Computed values

gas-phase dissociation Ru(CO)2(tBu-dad) → Ru(CO)(tBu-dad) + CO, tBu-dad: 1,4-di-tert-butyl-1,4-diazabutadiene by ωB97M-V//ωB97X-D3(BJ) (remark: not checked against measurements; a ground state's spin is unsure) => bond dissociation energy at 0 K 1.84 eV
Zn-Ti co-doped h-BN-like AlN (16.7% Zn, 16.7% Ti of cation sites), constrained to be planar, clamped to the wurtzite phase's (0001) plane at -1% biaxial strain, one quasi-random Al32Zn8Ti8N48 cell by r2SCAN+rVV10 (remark: the same calculation in HSE06 missed its lab check) => computed band gap (counting any defect levels) 0.67 eV
baddeleyite-type hafnium oxide, niobium-tin pair (Nb_Hf–Sn_Hf), charge 0, spin 1/2, about C1 symmetry, nucleus: Nb with 7 O at 1.98 to 2.27 Å, part of the defect and with the most spin by DD-PBE0 on HSE06 geometries (remark: transition-metal guests' couplings missed their lab check; much of the isotropic part may be the PAW potential's error; the PAW potential put a test molecule's isotropic part far off; the orbital term is left out, and may be large) => isotropic ⁹³Nb hyperfine coupling a -236 MHz
germanium (Ge), boron-lithium pair (B_Ge–Li_i), at the measured lattice, charge 0, C3v symmetry, local vibrational mode: the 4th highest of 4 by r2SCAN (remark: may depend on the cell's size and k-points) => share of the mode's kinetic energy (on a Ge 2.20 Å from the defect's B, the 2nd highest in share of 3 such) 0.02, share of the mode's kinetic energy (on a Ge 2.20 Å from the defect's B, the 3rd highest in share of 3 such) 0.02, angle of the motion from a ⟨111⟩ direction (for the defect's Li) 3 degrees
amorphous In-Ga-Zn oxide (In:Ga:Zn = 1:4:1), Ga atom (with a share of the trapped electrons; neighbours O at 1.91, 1.93 and 1.94 Å; nearest metal Ga at 2.52 Å; 1.52 Å from the defect) at an O vacancy (charge 0; the missing O was bonded to 2 Ga and 1 Zn; nearest metals Ga at 1.5 Å, Ga at 1.6 Å, Zn at 2.7 Å, Ga at 3.0 Å and Ga at 3.5 Å) by LAK on r2SCAN geometries (remark: such values missed their lab check; a learned potential made the glass) => quadrupole coupling C_Q of ⁷¹Ga 36.0 MHz, field-gradient asymmetry η 0.34
HfSiO4 [I41/amd], Al on Si's site next to P on Si's site, charge -1, spin 1/2, about C1 symmetry, nucleus: Si with 4 O at 1.62 to 1.63 Å, 5.5 Å from the atom with the most spin by PBEsol on HSE06 geometries (remark: this charge is never the stable one) => net spin on the atom (in its Voronoi cell) 0.001 electrons
AlH(CH3) on Al/Rh-terminated RhAl(110) with 15.8 preadsorbed Al atoms/nm², 1.01 nm² cell by rev-vdW-DF2 (remark: this method missed its lab check on clean surfaces; the surface itself rearranges; an adsorbed state may be short-lived; a bond is so stretched that an adsorbate may be little more than its pieces; the clean surface was searched harder than the layer) => change in adsorption energy from the clean surface (positive if weaker) 1.42 eV
α-cristobalite SiO2(101) with 4.9 single silanols per nm², Cl atom (bonded to Al; accepting 2 H bonds from O) of intact adsorbed AlEt2Cl, coverage 0.61 per nm² by r2SCAN+rVV10 => bond length Cl-Al 2.22 Å, shortest hydrogen-bond length from H to its acceptor (accepted from O) 2.24 Å, height above the adsorbate-free surface's top heavy atom 1.9 Å
V_O in amorphous In-Zn-O (In:Zn = 2:1 at. ratio), 168-atom sample no. 3 by r2SCAN + transition-state theory (remark: a learned potential made the glass; not checked against measurements; corrected for the glass's own relaxation; a lower path may be missing) => log10 of the diffusivity's Arrhenius prefactor in cm²/s (charge +2, 100 to 400 °C) -1.1
rock-salt CaO with 2 Zn for Ca in 16 formula units, one quasi-random cell, stress-free by HSE06 on r2SCAN+rVV10 geometries (remark: not checked against measurements) => energy relative to 0.875 rock-salt CaO + 0.125 wurtzite ZnO 91.9 meV per formula unit
Ru2Al3 [I4/mmm], free-standing 0.63 nm diameter [100] nanowire, 7 atoms per repeat, as Al4Ru3, 300 K, current along the wire by RPBE on rescaled r2SCAN geometries (remark: not checked against measurements; its moments gain little, and may vanish with more k-points) => ballistic conductance 3.53 G₀, ballistic conductance per cross-sectional area 0.866 ×10¹⁵ S/m², ratio to the bulk's ballistic conductance per area 1.81, ratio to the bulk's conductivity (at the same constant relaxation time) 0.899, share of the ballistic conductance in the majority spin channel 40 %
gas-phase conversion of Ta(OH)2F3 to Ta(OH)3F2 via protonolysis by H2O with release of HF by PW6B95-D3(BJ)//ωB97X-D3(BJ) (remark: the same calculation in ωB97M-V missed its lab check on activation energies; the saddle lies below the separated products) => activation enthalpy at 298 K (from separated reactants, singlet path) 14.1 kJ/mol
amorphous multicomponent oxide with In, Ga and Zn cations in a mole ratio of 2:1:3, Ga atom (bonded to 4 O; 2.84 Å from the defect) at interstitial H (charge +1; as a hydroxyl; nearest metals Ga at 2.5 Å, In at 2.5 Å, Ga at 2.8 Å, Zn at 2.9 Å and In at 2.9 Å) by r2SCAN (remark: not checked against measurements; a learned potential made the glass; without the cell's charged background, about 0.2 eV higher per unit of positive charge; with the core hole its sign may differ) => initial-state Ga 1s binding-energy shift (relative to its element's mean in the defect-free film) 0.17 eV, initial-state Ga 1s binding-energy shift (relative to the same atom without the defect) 0.13 eV
reaction NiCp(NO)* → Ni(Cp)* + NO* on Ni/Si-terminated NiSi(111) precovered with 4.3 I per nm², 1.16 nm² cell by rev-vdW-DF2 (remark: the layer rearranges into a higher form than its reference, and a lower one may exist; a lower path, on which other bonds change too, may exist) => Ni-N distance in the transition state (breaking bond) 3.55 Å, magnitude of the transition state's imaginary frequency (rigid slab) 60 cm-1, net Bader charge on the adsorbate in the transition state -2.19 e, zero-point correction to the forward barrier 0.00 eV
diffusion of the pair of substitutional S and a vacancy on Si sites in bulk tetragonal MoSi2 by r2SCAN (remark: this method missed its lab check) => migration barrier 1.15 eV
surface reaction TaBr5* → TaBr4* + Br* on aluminum-terminated Al3Ta(110) precovered with 3.6 CH3CH(CH2)CH3/nm², 1.4 nm² cell by rev-vdW-DF2 (remark: this method missed its lab check on clean surfaces' barriers; the layer rearranges into a higher form than its reference, and a lower one may exist; any barrier to entering the layer is left out) => energy of the transition state relative to the gas-phase reactant 0.08 eV
gaseous Pt(SiH2Cl)(CH3)2(cod)Cl, cod: 1,5-cyclooctadiene by ωB97X-D3(BJ) => dipole moment 6.17 D
aqueous cleavage of the Si-Si bond of Si(OH)3-SiH2CH3 (a cluster model of carbon-doped silicon) by HF, 3 further explicit waters, etchant at 1 mol/L, associative path by ωB97M-V/SMD//B3LYP-D4 (remark: this method missed its lab check) => Gibbs energy barrier at 25 °C (largest rise from the reactants or any minimum reached first) 102.5 kJ/mol, log10 of the Eyring rate per bond in s⁻¹ (25 °C, 1 mol/L of etchant) -5.2, log10 of the second-order Eyring rate constant per bond in L mol⁻¹ s⁻¹ (25 °C, dilute limit) -5.2
silicon (Si), indium-tellurium pair (In_Si–Te_Si), net spin 0 μB at charge +1 and 1 μB at charge 0 by r2SCAN (remark: depends on the cell's size; such values missed their lab check) => emission width at 0 K (hole capture at charge 0) 0.05 eV
Ga2O3 in the amorphous phase, O atom (neighbours Ga at 1.81 Å (which has 4 O), Ga at 1.91 Å (6 O), Ga at 1.95 Å (5 O)), defect-free, quenched sample 5, 1 eV broadening, energy scale calibrated to ZnO's measured peak by LAK with a full core hole on r2SCAN geometries (remark: such values missed their lab check; a learned potential made the glass) => onset of the O K-edge absorption (where the cross-section reaches 0.25 Mb) 532.85 eV, centroid of the O K-edge absorption (over 528 to 548 eV) 539.27 eV, peak energy of the O K-edge absorption (1st of 3 peaks) 535.1 eV, peak energy of the O K-edge absorption (2nd of 3 peaks) 537.6 eV, peak energy of the O K-edge absorption (3rd of 3 peaks) 541.7 eV
zinc oxide (ZnO) [P6_3mc], wurtzite structure, in tension along [10-11], other stresses relaxed by PBEsol => true tensile stress (at 1% tensile strain) 1.03 GPa, true tensile stress (at 2.5% tensile strain) 2.72 GPa, true tensile stress (at 5% tensile strain) 5.66 GPa, true tensile stress (at 7.5% tensile strain) 8.78 GPa, true tensile stress (at 10% tensile strain) 12.0 GPa, true tensile stress (at 12.5% tensile strain) 15.2 GPa
aluminum nitride (AlN), germanium-zirconium pair (Ge_Al–Zr_Al), charge +1, spin 1/2, about Cs symmetry by PBEsol on HSE06 geometries (remark: this charge is never the stable one) => net spin on all the Al atoms 0.19 electrons, net spin on all the Ge atoms 0.03 electrons, net spin on all the N atoms 0.26 electrons, net spin on all the Zr atoms 0.52 electrons
amorphous ZrO2 between TiN(001) electrodes with 5.2 more O per nm², N on O's site (2.0 Å into the amorphous ZrO2 from the electrode's outer plane; nearest its centre are N at 0.0 Å, Ti at 1.8 Å and Zr at 2.1 Å) in a stack by PBEsol on r2SCAN geometries (remark: atoms' shifts narrowly missed their lab check; one small model of the interface) => initial-state N 1s binding-energy shift caused by the defect (one atom 2.9 Å from the defect's centre) -0.07 eV, initial-state O 1s binding-energy shift caused by the defect (one atom 3.0 Å from the defect's centre) -0.04 eV, initial-state N 1s binding-energy shift caused by the defect (mean over 2 atoms 3.0 Å from the defect's centre) -0.10 eV, initial-state O 1s binding-energy shift caused by the defect (one atom 3.1 Å from the defect's centre) -0.03 eV, initial-state N 1s binding-energy shift caused by the defect (one atom 3.1 Å from the defect's centre) -0.13 eV, initial-state O 1s binding-energy shift caused by the defect (one atom 3.2 Å from the defect's centre) -0.03 eV
interstitial nitrogen just below the Al/Ni-terminated (110) surface of NiAl, the most weakly bound atom of an adsorbed layer of 5.7 N atoms/nm² (4 per cell), with the others left on the surface, most stable site up to 2.15 Å deep by BEEF-vdW on rescaled rev-vdW-DF2 geometries (remark: the same calculation in rev-vdW-DF2 missed its lab check on pure metals) => energy relative to N on the surface 0.61 eV